Task: estimate the MVS result for a (100)-oriented surface of VSiSb (space group P4/nmm) (3.5 Å thick).
Answer: work function 4.49 eV

Q: What does HSE06 give for the (311) surface of Pd3In (space group Pm-3m) (6.0 Å film) (remark: doubtful: it includes the strain energy of another functional's geometry)?
A: The γ_surf is 1.35 J/m².

Task: estimate the r²SCAN result for Mo₄Rh₈CoNi₃ (space group Cm).
Answer: density ρ 11.23 g/cm^3, mean nearest-neighbour (NN) spacing 2.614 Å, cell parameter a 10.71 Å, unit cell dimension b 8.540 Å, unit-cell edge length c 5.383 Å and β (conventional cell) 120.1 deg

Q: What does rev-vdW-DF2 give for Ti₂Ni (space group Fd3̄m)?
A: The electronic density of states near the Fermi level (within about 0.4 eV) is 1.483 states/eV per atom.

Q: What does rMS-RPBEl give for HfTa₃C₂ (space group P3̄m1)?
A: The electronic density of states near the Fermi level (within about 0.4 eV) is 0.506 states/eV per atom.

Q: What does SevenNet-l3i5+D3(BJ) (machine-learned potential) give for SrMg2I6 (space group C2/m)?
A: The polycrystalline shear modulus in the Voigt-Reuss-Hill approximation is 6.99 GPa, the modulus of elasticity (Hill average) is 18.13 GPa and the Hill-averaged Poisson ratio is 0.297.

Task: estimate the PBEsol+DMFT result for ilmenite-type zinc metatitanate.
Answer: maximum PM-phase persistent d-shell moment 0.016 Bohr magnetons and highest instantaneous on-site magnetic moment of the d electrons 1.172 Bohr magnetons

Task: estimate the LDA result for a (100)-oriented surface of Mn₃Fe₄ (space group C2/m) (8.0 Å thick).
Answer: work function 4.04 eV